First-principles data

[HSE06] interstitial H near the interface of amorphous La2O3 on amorphous HfO2, 3.8 Å into the amorphous HfO2 from interface 1, bonded to 1 O at charge +1, bonded to 2 Hf + 2 La at charge -1 (remark: one site in one model; shallow levels aren't counted; its depth differs with its charge): thermodynamically stable charge state with EF at the valence band maximum of amorphous La2O3 = 1 e, defect charge state with the Fermi level at the conduction band edge of amorphous La2O3 = -1 e
[RPBE] Ca2Pt2Cd (space group Immm) (remark: not checked against measurements): ballistic-limit conductance per cross-sectional area, current crossing the (111) plane = 0.531 ×10¹⁵ S/m², average Sharvin conductance per unit area over all plane orientations = 0.494 ×10¹⁵ S/m²